RPBE + transition-state theory with r²SCAN vibrations predicts that palladium silicide (P$\bar{6}$2m, no. 189) (Si-rich by 0.2 at.%) (remark: the same calculation in r2SCAN missed its lab check on diffusion in compounds; the vibrations may not be converged with the k-points; the crystal distorts easily, so it may depend on the cell; may be far off, as the crystal is nearly unstable; a lower path may exist) has a log10 of the mass-transport (non-tracer) diffusion coefficient of Pd along the c axis in cm²/s at 100 °C of -20.5, a log10 of the mass-transport (non-tracer) diffusion coefficient of Pd along the c axis in cm²/s at 300 °C of -14.4 and a log10 of the mass-transport (non-tracer) diffusion coefficient of Pd along the c axis in cm²/s at 400 °C of -12.7.